Simulation summary

crystal & space group & case & functional & highest power factor over relaxation time (300 K) [×10¹⁰ W/(m K² s)] & highest power factor over relaxation time (600 K) [×10¹⁰ W/(m K² s)] & highest power factor over relaxation time (900 K) [×10¹⁰ W/(m K² s)] \\
\hline
LaNbO$_3$(TeO$_3$) & P-1, #2 & p-type conduction & HSE06+SOC & 7.3 & 6.0 & 5.6 \\
WMo$_3$Se$_4$S$_4$ & P3m1, #156 & p-type conduction & HSE06+SOC & 6.1 & 15 & 27 \\